Simulation summary

[r2SCAN+D4] AlCuGeS4 (I-4), elements: metals: lowest energy change on exchanging the positions of two dissimilar atoms = 0.29 eV
[DFT-r2SCAN] ZrLa2O5 (Pnma), elements: metals: lowest energy change on exchanging the positions of two dissimilar atoms = 1.91 eV
[r2SCAN+rVV10] defect chalcopyrite In2HgSe4, elements: metals: lowest energy change on exchanging the positions of two dissimilar atoms = 0.22 eV